First-principles data

- ordered ZrGe0.5Si1.5N4 (No. 160): GLLB-SC me* 0.24 m0
- ZrTiSi2 (Pmn21): PET-OMAD-S (machine-learned potential) cell volume per atom 16 Å³/atom
- InAl5As6 (No. 164), neutral fluorine at an interstitial site (F_{i}), 36-site supercell, all Δμ = 0 relative to the elemental phases: RPBE (remark: doubtful: it includes the strain energy of another functional's geometry) defect formation energy -2.2 eV
- HfZrTiSe6 (No. 156), scandium-for-hafnium substitution (Sc_{Hf}), site fraction 1/4: optB88-vdW (remark: doubtful: it includes the strain energy of another functional's geometry) substitution energy E_sub -0.1 eV